Calculated properties

Task: estimate the r2SCAN+rVV10 result for monoclinic GaKRb2Br4 (P2/m, monoclinic).
Answer: mean atoms-in-molecules (AIM) charge on Rb 0.83 e, mean atoms-in-molecules (AIM) charge on K 0.84 e, mean atoms-in-molecules (AIM) charge on Ga 0.67 e and mean atoms-in-molecules (AIM) charge on Br -0.79 e

Q: What does r2SCAN+rVV10 give for monoclinic CeTl2GeSe4 (P2/m, monoclinic)?
A: The mean atoms-in-molecules (AIM) charge on Tl is 0.54 e, the mean atoms-in-molecules (AIM) charge on Ce is 1.80 e, the mean atoms-in-molecules (AIM) charge on Ge is 0.77 e and the mean atoms-in-molecules (AIM) charge on Se is -0.91 e.

Task: estimate the DFT-r2SCAN result for rhombohedral Al3RuCa2 (R-3m, rhombohedral).
Answer: mean atoms-in-molecules (AIM) charge on Ca 1.28 e, mean atoms-in-molecules (AIM) charge on Ru -2.31 e and mean atoms-in-molecules (AIM) charge on Al -0.09 e

Q: What does DFT-r2SCAN give for tetragonal TaN (I4_1md, tetragonal)?
A: The mean atoms-in-molecules (AIM) charge on Ta is 1.66 e and the mean atoms-in-molecules (AIM) charge on N is -1.66 e.

Q: What does r2SCAN+rVV10 give for tetragonal InBa7Sb2O2 (I4/mmm, tetragonal)?
A: The mean atoms-in-molecules (AIM) charge on Ba is 1.25 e, the mean atoms-in-molecules (AIM) charge on In is -1.98 e, the mean atoms-in-molecules (AIM) charge on Sb is -1.91 e and the mean atoms-in-molecules (AIM) charge on O is -1.49 e.

Task: estimate the DFT-r2SCAN result for monoclinic Ga4Cu2Sr3 (C2/m, monoclinic).
Answer: mean atoms-in-molecules (AIM) charge on Sr 1.37 e, mean atoms-in-molecules (AIM) charge on Cu -0.65 e and mean atoms-in-molecules (AIM) charge on Ga -0.70 e

Q: What does r2SCAN+rVV10 give for orthorhombic Y4Te3S (Cmmm, orthorhombic)?
A: The mean atoms-in-molecules (AIM) charge on Y is 1.63 e, the mean atoms-in-molecules (AIM) charge on Te is -1.52 e and the mean atoms-in-molecules (AIM) charge on S is -1.95 e.

Task: estimate the DFT-r2SCAN result for Ti6C4As (Cmcm).
Answer: mean atoms-in-molecules (AIM) charge on Ti 1.57 e, mean atoms-in-molecules (AIM) charge on C -1.95 e and mean atoms-in-molecules (AIM) charge on As -1.60 e

Q: What does DFT-r2SCAN give for Mg2RuRhAs2 (Ibam)?
A: The mean atoms-in-molecules (AIM) charge on Mg is 1.61 e, the mean atoms-in-molecules (AIM) charge on Ru is -0.57 e, the mean atoms-in-molecules (AIM) charge on Rh is -0.76 e and the mean atoms-in-molecules (AIM) charge on As is -0.95 e.

Task: estimate the DFT-r2SCAN result for cubic Cu3NaK4F12 (Im-3m, cubic).
Answer: mean atoms-in-molecules (AIM) charge on K 0.90 e, mean atoms-in-molecules (AIM) charge on Na 0.90 e, mean atoms-in-molecules (AIM) charge on Cu 1.53 e and mean atoms-in-molecules (AIM) charge on F -0.76 e

Q: What does DFT-r2SCAN give for tetragonal PdMo4Nb5 (P4/mmm, tetragonal)?
A: The mean atoms-in-molecules (AIM) charge on Nb is 0.69 e, the mean atoms-in-molecules (AIM) charge on Mo is -0.58 e and the mean atoms-in-molecules (AIM) charge on Pd is -1.15 e.

Q: What does DFT-r2SCAN give for Li8PtO6 (R-3)?
A: The mean atoms-in-molecules (AIM) charge on Li is 0.88 e, the mean atoms-in-molecules (AIM) charge on Pt is 1.45 e and the mean atoms-in-molecules (AIM) charge on O is -1.41 e.

Task: estimate the r2SCAN+rVV10 result for triclinic C18H14O (P-1, triclinic).
Answer: mean atoms-in-molecules (AIM) charge on C 0.03 e, mean atoms-in-molecules (AIM) charge on H 0.05 e and mean atoms-in-molecules (AIM) charge on O -1.21 e

Q: What does DFT-r2SCAN give for trigonal Al4Ca3Si6 (P-3m1, trigonal)?
A: The mean atoms-in-molecules (AIM) charge on Ca is 1.39 e, the mean atoms-in-molecules (AIM) charge on Al is 1.88 e and the mean atoms-in-molecules (AIM) charge on Si is -1.95 e.

Q: What does r2SCAN+rVV10 give for orthorhombic ZnTbCsSe3 (Cmcm, orthorhombic)?
A: The mean atoms-in-molecules (AIM) charge on Cs is 0.81 e, the mean atoms-in-molecules (AIM) charge on Tb is 1.89 e, the mean atoms-in-molecules (AIM) charge on Zn is 0.73 e and the mean atoms-in-molecules (AIM) charge on Se is -1.14 e.

Task: estimate the DFT-r2SCAN result for Zr2Ni2Rh (P4/mbm).
Answer: mean atoms-in-molecules (AIM) charge on Zr 1.60 e, mean atoms-in-molecules (AIM) charge on Ni -1.05 e and mean atoms-in-molecules (AIM) charge on Rh -1.10 e

Q: What does DFT-r2SCAN give for cubic InPdIrMg (F-43m, cubic)?
A: The mean atoms-in-molecules (AIM) charge on Mg is 1.62 e, the mean atoms-in-molecules (AIM) charge on Ir is -1.52 e, the mean atoms-in-molecules (AIM) charge on Pd is -0.77 e and the mean atoms-in-molecules (AIM) charge on In is 0.67 e.

Task: estimate the r2SCAN+U result for monoclinic Np2CsO7 (Pm, monoclinic).
Answer: mean atoms-in-molecules (AIM) charge on Cs 0.91 e, mean atoms-in-molecules (AIM) charge on Np 2.93 e and mean atoms-in-molecules (AIM) charge on O -0.97 e

Task: estimate the DFT-r2SCAN result for cubic Ga8Cu3Pd (Pm-3m, cubic).
Answer: mean atoms-in-molecules (AIM) charge on Pd -0.92 e, mean atoms-in-molecules (AIM) charge on Cu -0.51 e and mean atoms-in-molecules (AIM) charge on Ga 0.30 e

Q: What does DFT-r2SCAN give for monoclinic GaAg2CaF8 (P2/m, monoclinic)?
A: The mean atoms-in-molecules (AIM) charge on Ag is 1.07 e, the mean atoms-in-molecules (AIM) charge on Ca is 1.70 e, the mean atoms-in-molecules (AIM) charge on Ga is 2.20 e and the mean atoms-in-molecules (AIM) charge on F is -0.75 e.

Task: estimate the DFT-r2SCAN result for tetragonal Rh5FeMg2B2 (P4/mbm, tetragonal).
Answer: mean atoms-in-molecules (AIM) charge on Mg 1.63 e, mean atoms-in-molecules (AIM) charge on Fe 0.59 e, mean atoms-in-molecules (AIM) charge on Rh -0.76 e and mean atoms-in-molecules (AIM) charge on B -0.03 e

Q: What does DFT-r2SCAN give for orthorhombic CuCa2O3 (Immm, orthorhombic)?
A: The mean atoms-in-molecules (AIM) charge on Ca is 1.55 e, the mean atoms-in-molecules (AIM) charge on Cu is 0.96 e and the mean atoms-in-molecules (AIM) charge on O is -1.36 e.

Q: What does r2SCAN+rVV10 give for monoclinic VCeKS4 (P2_1/m, monoclinic)?
A: The mean atoms-in-molecules (AIM) charge on K is 0.84 e, the mean atoms-in-molecules (AIM) charge on Ce is 1.90 e, the mean atoms-in-molecules (AIM) charge on V is 1.53 e and the mean atoms-in-molecules (AIM) charge on S is -1.07 e.

Task: estimate the r2SCAN+U result for FeSn2F11 (Ibam).
Answer: mean atoms-in-molecules (AIM) charge on Fe 2.22 e, mean atoms-in-molecules (AIM) charge on Sn 2.91 e and mean atoms-in-molecules (AIM) charge on F -0.73 e

Task: estimate the DFT-r2SCAN result for Pb(PF6)Br (P1).
Answer: mean atoms-in-molecules (AIM) charge on Pb 1.46 e, mean atoms-in-molecules (AIM) charge on P 3.99 e, mean atoms-in-molecules (AIM) charge on Br -0.55 e and mean atoms-in-molecules (AIM) charge on F -0.82 e

Q: What does DFT-r2SCAN give for triclinic Ta11O2 (P1, triclinic)?
A: The mean atoms-in-molecules (AIM) charge on Ta is 0.26 e and the mean atoms-in-molecules (AIM) charge on O is -1.44 e.

Task: estimate the r2SCAN+rVV10 result for Nb4MoSe10 (R3m).
Answer: mean atoms-in-molecules (AIM) charge on Nb 1.52 e, mean atoms-in-molecules (AIM) charge on Mo 1.10 e and mean atoms-in-molecules (AIM) charge on Se -0.72 e

Task: estimate the r2SCAN+U result for Ba3Fe2Ga2Al2O12 (P21).
Answer: mean atoms-in-molecules (AIM) charge on Ba 1.64 e, mean atoms-in-molecules (AIM) charge on Fe 1.80 e, mean atoms-in-molecules (AIM) charge on Ga 1.91 e, mean atoms-in-molecules (AIM) charge on Al 2.56 e and mean atoms-in-molecules (AIM) charge on O -1.45 e

Task: estimate the r2SCAN+rVV10 result for cubic PtPr3I3 (I4_132, cubic).
Answer: mean atoms-in-molecules (AIM) charge on Pr 1.56 e, mean atoms-in-molecules (AIM) charge on Pt -2.41 e and mean atoms-in-molecules (AIM) charge on I -0.76 e

Task: estimate the DFT-r2SCAN result for Sc12AgAl3 (P4/mmm).
Answer: mean atoms-in-molecules (AIM) charge on Sc 0.95 e, mean atoms-in-molecules (AIM) charge on Ag -2.47 e and mean atoms-in-molecules (AIM) charge on Al -2.39 e

Q: What does DFT-r2SCAN give for tetragonal AgPd2Sc2 (P4/mbm, tetragonal)?
A: The mean atoms-in-molecules (AIM) charge on Sc is 1.63 e, the mean atoms-in-molecules (AIM) charge on Pd is -1.36 e and the mean atoms-in-molecules (AIM) charge on Ag is -0.53 e.

Q: What does DFT-r2SCAN give for tetragonal AgRhMg2 (P4/mmm, tetragonal)?
A: The mean atoms-in-molecules (AIM) charge on Mg is 1.57 e, the mean atoms-in-molecules (AIM) charge on Rh is -1.98 e and the mean atoms-in-molecules (AIM) charge on Ag is -1.16 e.